Computed values

| Formula | Space group | Method | Remark | Atomic volume [Å³/atom] |
|---|---|---|---|---|
| Co7Ga3 | C2/m | HSE06 | doubtful | 12.4 |